First-principles data

Compound; Method; Remark; Bond dissociation energy at 0 K [eV]
splitting of a free InF₂(OH) molecule into neutral InF(OH) and F fragments; PBE0-D3(BJ)//ωB97X-D3(BJ); not checked against measurements; 4.28